With r2SCAN, we obtain for tetragonal Li2CaEu2F8 (I4/mmm, no. 139) (remark: the magnetic order is undecided) a site magnetic moment (max.) of 6.76 Bohr magnetons, a magnetisation μ0M of 0.99 T and a lowest energy among non-FM spin configurations, referenced to FM of 0.0 meV per magnetic atom.